Calculated properties

1. La₂Sc(10-10) surface (space group R32), 7.1 Å film: HSE12s+SOC average DOS within approximately ±0.2 eV of the Fermi level 1.379 states/eV per atom
2. Zr6Al2P (space group P-62m), (10-10) surface, 13.0 Å film: DFT-PBEsol γ_surf 2.0 J m-2
3. AgInTe₄Zn₂ (space group I-42m), copper dopant on a zinc site, 1 in 8: DFT-r2SCAN lattice constant a 6.290 Å, lattice parameter c 12.53 Å, average nearest-neighbor distance at the 4-coordinate dopant site 2.590 Å, per-atom volume change ΔV/V_0 -0.965 %
4. In2Po5 (space group C2/m): rVV10 (remark: without LO-TO splitting) highest-frequency Γ mode without LO–TO splitting 156 1/cm
5. Ca₂In₃ (space group Fdd2), lead dopant on an indium site (site 1 of 2), 1 in 18: mBEEF average DOS within approximately ±0.4 eV of the Fermi level 0.425 states/eV per atom
6. Co₂Mn(010) surface (space group Cmcm), 6.3 Å film: PBEsol+SOC (remark: doubtful) net spin moment 0.5 μB/atom
7. CoPt2 (space group I4/mmm), (110) surface, 3.8 Å film: DFT-r2SCAN average nearest-neighbor distance ⟨d_NN⟩ 2.547 Å, slab thickness between the outermost nuclei 1.853 Å, minimum distance between any two atoms 2.547 Å
8. AlAs₄In₃ (space group Amm2), lead dopant on an indium site (site 1 of 2), 1 in 12: PET-MAD-S 1.6 (machine-learned potential) substitution energy E_sub 1.1 eV